Formula & System & Theory & Remark & Result \\
\hline
a free-standing (100) film of 8 cation layers cut from tetragonal (P42/nmc) HfO2 & indexed on a 3.6 × 3.6 × 5.2 Å cell, with 3 × (O added as a peroxide) on each face per 37 Å² cell & r²SCAN on r²SCAN+rVV10 geometries & not checked against measurements; it may have no barrier to the lower form; rough, as the bare film leaves this phase; only metastable & surface peroxide formation energy E$_f$ per extra O atom (bare slab reference, O$_2$ reservoir, negative if favorable) 0.737 eV \\
vacuum-separated ZrO$_2$ (001) slab containing 6 cation planes and constructed from the non-centrosymmetric orthorhombic structure (space group Pca2_1) & polar axis along c, 4 H$_2$O adsorbed on each surface and 1 H⁺ transferred from the positive to the negative surface per 27 Å² cell & LDA on r²SCAN+rVV10 geometries & not checked against measurements; rough, as the bare film leaves this phase & cumulative H$_2$O adsorption energy per cell on the initially bare film (negative if energetically favoured) -12.279 eV \\
freestanding (110)-oriented tetragonal Hf$_{0.5}$Zr$_{0.5}$O$_2$ (P42/nmc) thin film with a thickness of 2 cation layers & indices based on a 3.6 × 3.6 × 5.2 Å unit cell, layered Hf/Zr ordering, 2 adsorbed H$_2$O per face, 26 Å² surface cell & HSE06 on r²SCAN+rVV10 geometries & the same calculation in r2SCAN+rVV10 missed its lab check; the bare film was held to its symmetry & adsorption energy per H$_2$O relative to the bare film (negative if favorable) -2.494 eV \\
a free-standing (0001) film of 6 cation layers cut from wurtzite (P63mc) ZnO & 2×2 cell, with 2 × (NH2⁻ added on the positive face and H⁺ added on the negative face) per 36 Å² cell & PBEsol on r²SCAN+rVV10 geometries & not checked against measurements; rough, as the bare film leaves this phase & energy of reaction of the pristine film with NH$_3$, per charge pair formed on its faces (negative if exothermic) -2.269 eV \\